Calculated properties

We ran GGA-PBEsol on Co3Ru3TiW (P-4m2, #115) and found that its density of states N(E) averaged over approximately EF ± 0.2 eV is 1.055 states/eV per atom.

We ran GGA-PBEsol on Ga4ScTa2 (I4/mmm, #139) (+1.5% (001) biaxial strain, out-of-plane dimension fixed) and found that its density of states N(E) averaged over approximately EF ± 0.2 eV is 0.407 states/eV per atom, its strain energy per atom is 7.447 meV/atom and its mean in-plane stress (negative in compression) is 4.602 GPa.